Calculations on C8H7SbSe2 (P21) with N12 (remark: doubtful: it includes the strain energy of another functional's geometry) yield an enthalpy of formation of 0.20 eV/atom. With HSE06, we obtain for tetragonal CoPtSr2Si2 (No. 115) (-1.6% (001) biaxial strain) a density of states N(E) averaged over approximately EF ± 0.2 eV of 0.239 states/eV per atom. Calculations on rhombohedral Ti2GaCuO6 (No. 146) (-3.6% (10-10) biaxial strain, out-of-plane dimension fixed) with PBEsol yield a mean distance to the closest neighbouring atom of 1.871 Å, a d_min(Ti–first shell) of 1.851 Å and a maximum distance from Ti to its first-shell neighbors of 2.060 Å. Calculations on monoclinic ordered Sr0.5Ca0.5Ni2F6 (No. 12) (-1% (001) biaxial strain) with CHGNet 0.3.0 (machine-learned potential) yield an E_strained − E_unstrained of 0.574 meV atom⁻¹ and an average in-plane stress (tensile positive) of -0.646 GPa. With rev-vdW-DF2, we obtain for 6R-TaS2 (R3m) (-4.5% biaxial strain in the (0001) plane, other dimensions held) a density of states N(E) averaged over approximately EF ± 0.2 eV of 0.524 states/eV per atom, an E_strained − E_unstrained of 65.30 meV atom⁻¹ and an average in-plane stress (tensile positive) of -12.90 GPa. Calculations on tetragonal PbSbNO2 (No. 123) with r²SCAN yield a calculated bandgap of 0.00 eV. With r²SCAN, we obtain for triclinic SnCdAsP (No. 1) an enthalpy of formation of -0.16 eV/atom. Calculations on trigonal PdCsO6Br (No. 149) with SevenNet-l3i5 (machine-learned potential) (remark: without LO-TO splitting) yield a highest optical phonon frequency at Γ of 631 cm⁻¹. Calculations on tetragonal LuMg4La3 (No. 123) (+1.5% (001) biaxial strain) with PBEsol yield an average volume per atom of 28.7 A^3/atom. Calculations on rhombohedral LaAlO3 (R-3c) with LDA yield an average electron effective mass of 0.78 m0. With PBEsol+DMFT, we obtain for Hf2Mn2N (Cmmm) a max. long-lived d moment (PM state) of 2.429 μB and a max. instantaneous d moment of 2.960 μB. With HSE06, we obtain for tetragonal CoRh2As (No. 139) a density of states N(E) averaged over approximately EF ± 0.2 eV of 0.290 states/eV per atom, a spin polarisation in the vicinity of the Fermi level of 8.44 % and a largest single-site spin moment (m_max) of 2.295 μB.